hybrid DFT (HSE06) gives a near-interface Si dangling bond with three Si back-bonds at Al₂O₃/Si(001) (0.9 Å into the Si from interface 1, the upper (001) face of Si against Al2O3, total charge +1, reaction: Si-H + H in a bond of the channel → bare Si + H2) (remark: one path at one site in one model; an end point may not be fully relaxed; more than one step, with one saddle converged; this method missed its lab check) a transition-state energy ETS referenced to an isolated neutral DB, H₂(g) and a hole at the silicon valence band edge of 0.35 eV.